{"compound": "CaCo₄La", "space_group": "F4̄3m", "system": "neutral calcium antisite on the cobalt site, 24-atom cell, μi = μi(pure element)", "method": "r²SCAN", "energy of formation [eV]": 1.76}
{"compound": "GaInN₃Sc", "space_group": "C2", "system": "neutral indium antisite on the gallium site (site 2 of 2), 36-atom cell, μi = μi(pure element)", "method": "LDA", "remark": "doubtful: it includes the strain energy of another functional's geometry", "energy of formation [eV]": 0.53}
{"compound": "Ba2Pt4Ga3Sn", "space_group": "P-4m2", "system": "neutral He interstitial, 30-atom cell, from the pure elements", "method": "r²SCAN", "energy of formation [eV]": 1.41}
{"compound": "AlCr₃Nb₂", "space_group": "R3̄m", "system": "neutral niobium antisite on the aluminum site, 24-atom cell, μi = μi(pure element)", "method": "LDA", "remark": "doubtful: it includes the strain energy of another functional's geometry", "energy of formation [eV]": 1.29}
{"compound": "Hf₂InNTi", "space_group": "P4/mmm", "system": "neutral vacant nitrogen site, 30-atom cell, μi = μi(pure element)", "method": "MACE-MPA-0+D3(BJ) (machine-learned potential)", "energy of formation [eV]": 4.30}
{"compound": "Ti7Co3", "space_group": "P63mc", "system": "neutral Ti-on-Co antisite, 40-atom cell, Ti-rich", "method": "r²SCAN", "energy of formation [eV]": 0.99}
{"compound": "TaWMo2Se8", "space_group": "Cm", "system": "neutral Se vacancy (site 8 of 8), 24-atom cell, from the pure elements", "method": "OFR2", "remark": "doubtful: it includes the strain energy of another functional's geometry", "energy of formation [eV]": 2.83}
{"compound": "AlBGaP₃", "space_group": "P3m1", "system": "neutral aluminum antisite on the boron site, 54-atom cell, μi = μi(pure element)", "method": "r²SCAN", "energy of formation [eV]": -2.03}
{"compound": "AgAl₂Cu₂Pt₃", "space_group": "Pmmm", "system": "neutral copper antisite on the aluminum site, 32-atom cell, μi = μi(pure element)", "method": "MACE-MPA-0 (machine-learned potential)", "energy of formation [eV]": 1.44}
{"compound": "La₂MnNZn", "space_group": "P4/mmm", "system": "neutral zinc antisite on the lanthanum site, 30-atom cell, μi = μi(pure element)", "method": "PET-OMat-S (machine-learned potential)", "energy of formation [eV]": 2.16}
{"compound": "CdO₈Zn₇", "space_group": "P3m1", "system": "neutral vacant oxygen site (site 1 of 8), 48-atom cell, μi = μi(pure element)", "method": "GGA-PBEsol", "energy of formation [eV]": 3.85}
{"compound": "Cu₆GeZn₅", "space_group": "P2/m", "system": "neutral nitrogen at an interstitial site, 24-atom cell, μi = μi(pure element)", "method": "LDA", "remark": "doubtful: it includes the strain energy of another functional's geometry", "energy of formation [eV]": 1.29}